Computed values

When the reaction TaBr5* + AlI2* → TaBr4* + AlBrI2* on Al-terminated Al3Ta(110) is calculated with rev-vdW-DF2 (remark: this method puts whole depositions too far uphill), the reaction energy (each species adsorbed separately) is -1.53 eV.